First-principles data

Within r²SCAN+U, Al₂VO₄(PO₄) (space group C2, no. 5) is found to have a bulk elastic modulus of 8 GPa.
MnPO3F (space group P-3m1) was studied in r²SCAN+rVV10, where its E_form equals -2.5 eV atom⁻¹.
Within DFT-r2SCAN, GdHg₃In₄ (space group I4/mmm, no. 139) is found to have a density ρ of 10.14 g/cc, a ΔE vs. competing phases of 59 meV atom⁻¹, an atomisation energy per atom of 2.09 eV atom⁻¹ and a DOS(EF) of 0.33 per eV per atom.
Within DFT-r2SCAN, ScZnGa (space group P63/mmc) is found to have a volume per atom of 17 Å3/atom.
Within DFT-PBEsol, PbMgSc₂O₅ (space group Cmcm, no. 63) is found to have a magnetization M of 0.0 μB/atom.
Within r²SCAN+U, Ti₈O₁₁ (space group C2/m, no. 12) is found to have a volume per atom of 11 Å3/atom.
Within r²SCAN+rVV10, KAgI2 (space group I-42d) is found to have a theoretical electronic band gap of 2.2 eV.
KSbP₂Se₆ (space group P2₁, no. 4) was studied in r²SCAN+rVV10, where its density ρ equals 4.21 g/cc, its ΔE vs. competing phases equals -26 meV atom⁻¹ and its atomisation energy per atom equals 3.15 eV atom⁻¹.